DFT results

low-density non-crystalline InGaZnO$_{4}$ (mass density 5.24 g/cm³), Zn atom (bonded to 4 O; 3.59 Å from the defect) at an O vacancy (charge 0; the missing O was bonded to 2 In and 1 Zn; nearest metals In at 1.6 Å, In at 1.7 Å, Zn at 2.2 Å, Ga at 3.2 Å and Zn at 3.3 Å) | LAK on r2SCAN geometries (remark: such values missed their lab check; a learned potential made the glass) | QCC C_Q for Zn-67: 25.0 MHz